Calculated properties

| formula | case | functional | remark | saddle-point energy relative to the isolated reactants [eV] | activation energy from the adsorbed state [eV] | shift of the transition-state energy by the inhibitor, inhibited less uninhibited surface, each at its best site [eV] |
|---|---|---|---|---|---|---|
| a-SiO2 slab with 4.1 surface OH per nm² | reaction O-H* + Ru(tmm)(CO)3 → O-Ru(CO)3(tmm·H)* (Ru(tmm)(CO)3 = tricarbonyl(trimethylenemethane)ruthenium) at a full inhibitor layer of (tert-butyl)(dimethylamino)dimethylsilane (bound by SiMe2(tBu)(NMe2) + H* → SiC6H15* + C2H7N; 2.1 per nm²), less one molecule per cell,, 1.45 nm² cell | ωB97M-V//r²SCAN+rVV10 | not checked against measurements; from a constrained structure, not a true saddle; one patch of a glass that a learned potential made; the slab has a lower form | 0.62 | 1.36 | 0.49 |